LDA gives AlZnHgSc [F-43m] a formation enthalpy of -0.3 eV atom⁻¹. LDA predicts that RuNb5 [P4/mmm] (ε_[100] = -0.8%, uniaxial) has an average DOS within approximately ±0.2 eV of the Fermi level of 0.792 states/eV per atom. r2SCAN+D4 predicts that cristobalite-type PNO [I2_12_12_1] (ε_[100] = -1.6%, uniaxial) has a volume per atom of 12 Å³/atom. r2SCAN gives CuAgZn [I4mm] an average DOS within approximately ±0.2 eV of the Fermi level of 0.269 states/eV per atom, an avg. Fermi velocity vF of 11.56 10⁵ m/s, an orientationally averaged unscreened plasma frequency of 8.906 eV, a Drude plasma frequency for light polarized in the basal plane of 9.110 eV, an ωp ∥ c of 8.483 eV and a mean ρ0 × λ over crystal directions of 8.240 10⁻¹⁶ Ω m².